Simulation summary

We ran DFT-PBEsol on Zn-site Li (site 1 of 3) in 6H-SeZn (substituted fraction x = 1/18) (remark: doubtful) and found that its substitution energy is 0.21 eV.
When N-site C (site 2 of 4) in MoN2Ta [P3m1, trigonal] (substituted fraction x = 1/16) is calculated with DFT-PBEsol, the substitution energy is 0.54 eV.
When Sb substituting for Se in Sr2SeS [P4/mmm] (1 in 8) is calculated with BLYP (remark: doubtful: it includes the strain energy of another functional's geometry), the substitution energy is 3.80 eV.
We ran PBE+D3 on Se-site Br in SSeSi [Pban, orthorhombic] (substituted fraction x = 1/16) (remark: doubtful: it includes the strain energy of another functional's geometry) and found that its substitution energy is 0.72 eV.
We ran DFT-PBE on Cl-site S in rock-salt ClNa [Fm-3m, cubic] (substituted fraction x = 1/16) and found that its substitution energy is 3.52 eV.
We ran DFT-PBE on Ta substituting for Sc in ScNi2 [Fd-3m] (1 in 8) and found that its substitution energy is 1.13 eV.
We ran DFT-PBEsol on Zn-site Cu (site 1 of 2) in MgO2Zn [P3m1, trigonal] (substituted fraction x = 1/8) and found that its substitution energy is 2.59 eV.
We ran PET-OMat-S+D3(BJ) (machine-learned potential) on P substituting for S in InAlS3 [R3c] (1 in 18) and found that its substitution energy is 2.19 eV.
We ran DFT-r2SCAN on Sc-site Ti in Ge3La3Sc [P-6m2, hexagonal] (substituted fraction x = 1/4) (remark: doubtful) and found that its substitution energy is 0.82 eV.
When Al-site Zn (site 1 of 4) in Al4C5HfZr [R3m, rhombohedral] (substituted fraction x = 1/12) is calculated with PET-OMat-S (machine-learned potential), the substitution energy is 2.74 eV.
We ran MACE-MPA-0+D3(BJ) (machine-learned potential) on Sb-site Si in Al3As2Sb [P3m1, trigonal] (substituted fraction x = 1/4) and found that its substitution energy is 0.72 eV.
When Al-site Sn in AlGa2InO6 [R3, rhombohedral] (substituted fraction x = 1/4) is calculated with DFT-PBEsol, the substitution energy is 4.99 eV.